DFT results

Calculations on an O monovacancy in monoclinic HfO2 (O site type: 4 × Hf at mean 2.20 Å, spin polarization 0 μB at q = 0 and 1 μB at q = -1) with r²SCAN (remark: such values missed their lab check) yield a Franck–Condon relaxation energy in charge state 0 after a vertical transition from charge state -1 of 0.72 eV, a Huang–Rhys factor on the q = 0 potential energy surface, starting from the q = -1 structure of 19, an accepting-mode phonon energy ħΩ for charge state 0, along the 0/-1 configuration coordinate of 28 meV and an accepting-mode phonon energy ħΩ for charge state -1, along the 0/-1 configuration coordinate of 26 meV.